Formula & Symmetry & Case & Functional & Remark & Result \\
\hline
Co$_3$Pt & Pm-3m & (110) plane strained biaxially by -1.6% & r²SCAN & - & DOS within ~0.2 eV of E$_F$ 0.814 states/eV per atom; mean magnitude of the group velocity on the Fermi surface 3.683 10⁵ m/s; spin polarisation in the vicinity of the Fermi level -67.12 %; largest local spin magnetic moment μ$_{spin}$ 2.045 Bohr magnetons \\
Ag$_4$Ge$_3$Sr & P4/mmm & - & SCAN+rVV10 & - & DOS within ~0.2 eV of E$_F$ 0.354 states/eV per atom \\
NS$_3$Sn & R-3 & - & rev-vdW-DF2 & doubtful: it relaxed to a cell whose proportions differ from the given one's by over 8% & DOS within ~0.2 eV of E$_F$ 0.270 states/eV per atom \\
Ti3MoGe2 & P-3m1 & - & WC & - & DOS within ~0.2 eV of E$_F$ 0.743 states/eV per atom \\
Ni$_4$Ta$_3$ & I4/mmm & - & GGA-PBEsol & - & DOS within ~0.2 eV of E$_F$ 0.518 states/eV per atom \\
AlCo$_2$Nd$_2$ & Immm & - & GGA-PBEsol & doubtful: the average over energy may be far from the value at the Fermi level itself, and can even change the other way & DOS within ~0.2 eV of E$_F$ 2.817 states/eV per atom \\
Ca2ReRh3 & R-3m & - & LDA & - & DOS within ~0.2 eV of E$_F$ 0.542 states/eV per atom \\
BInNSb & P3m1 & - & LAK & - & DOS within ~0.2 eV of E$_F$ 0.203 states/eV per atom \\